Simulation summary

Compound, Space group, System, Theory, Remark, Result
ZrTe4, P21/m, temperature: 300, Boltzmann equation in r2SCAN+rVV10, -, "average κ_lat (r2SCAN+vdW, 300 K) 2.11 W m-1 K-1; lowest principal lattice thermal conductivity at room temperature from the phonon Boltzmann equation with r2SCAN force constants 0.54 W m-1 K-1; κ_L anisotropy (max/min) at room temperature from the r²SCAN phonon BTE 7.77; mean fractional phonon linewidth at room temperature from r²SCAN Boltzmann transport calculations 1.97 %; r2SCAN BTE coherent share of κ_lat at room temperature 4.30 %"
GdH2Cl, R-3m, -, Boltzmann equation in r2SCAN+rVV10, without scattering by spins, "average κ_lat (r2SCAN+vdW, 300 K) 13.8 W m-1 K-1"
monoclinic InTe2Y3, C2/m, temperature: 300, Boltzmann equation in r2SCAN+rVV10, "without scattering by electrons; metallic, and in good metals electrons carry most of the heat; the lattice part leaves out scattering by electrons, so may be too high", "average κ_lat (r2SCAN+vdW, 300 K) 11.4 W m-1 K-1; lowest principal lattice thermal conductivity at room temperature from the phonon Boltzmann equation with r2SCAN force constants 9.93 W m-1 K-1; κ_L anisotropy (max/min) at room temperature from the r²SCAN phonon BTE 1.27"
Cd4ZnTe5, I-4, temperature: 300, Boltzmann equation in r2SCAN+rVV10, -, "average κ_lat (r2SCAN+vdW, 300 K) 4.06 W m-1 K-1; lowest principal lattice thermal conductivity at room temperature from the phonon Boltzmann equation with r2SCAN force constants 3.68 W m-1 K-1; κ_L anisotropy (max/min) at room temperature from the r²SCAN phonon BTE 1.16; mean fractional phonon linewidth at room temperature from r²SCAN Boltzmann transport calculations 2.14 %; r2SCAN BTE coherent share of κ_lat at room temperature 2.90 %"
tetragonal BeTe2Zn, I-42d, temperature: 300, Boltzmann equation in r2SCAN+rVV10, -, "average κ_lat (r2SCAN+vdW, 300 K) 16.7 W m-1 K-1; lowest principal lattice thermal conductivity at room temperature from the phonon Boltzmann equation with r2SCAN force constants 15.87 W m-1 K-1; κ_L anisotropy (max/min) at room temperature from the r²SCAN phonon BTE 1.08; mean fractional phonon linewidth at room temperature from r²SCAN Boltzmann transport calculations 0.51 %; r2SCAN BTE coherent share of κ_lat at room temperature 0.85 %"
tetragonal BeCu2SiTe4, I-4, temperature: 300, Boltzmann equation in r2SCAN+rVV10, -, "average κ_lat (r2SCAN+vdW, 300 K) 12.6 W m-1 K-1; lowest principal lattice thermal conductivity at room temperature from the phonon Boltzmann equation with r2SCAN force constants 12.48 W m-1 K-1; κ_L anisotropy (max/min) at room temperature from the r²SCAN phonon BTE 1.01; mean fractional phonon linewidth at room temperature from r²SCAN Boltzmann transport calculations 0.85 %; r2SCAN BTE coherent share of κ_lat at room temperature 0.42 %"
CdGa4As4S, Cm, temperature: 300, Boltzmann equation in r2SCAN+rVV10, -, "average κ_lat (r2SCAN+vdW, 300 K) 12.37 W m-1 K-1; lowest principal lattice thermal conductivity at room temperature from the phonon Boltzmann equation with r2SCAN force constants 10.73 W m-1 K-1; κ_L anisotropy (max/min) at room temperature from the r²SCAN phonon BTE 1.42; mean fractional phonon linewidth at room temperature from r²SCAN Boltzmann transport calculations 0.90 %; r2SCAN BTE coherent share of κ_lat at room temperature 1.00 %"
tetragonal GeSc4Te4, P41, temperature: 300, Boltzmann equation in r2SCAN+rVV10, "without scattering by electrons; metallic, and in good metals electrons carry most of the heat; the lattice part leaves out scattering by electrons, so may be too high", "average κ_lat (r2SCAN+vdW, 300 K) 4.18 W m-1 K-1; lowest principal lattice thermal conductivity at room temperature from the phonon Boltzmann equation with r2SCAN force constants 4.05 W m-1 K-1; κ_L anisotropy (max/min) at room temperature from the r²SCAN phonon BTE 1.10"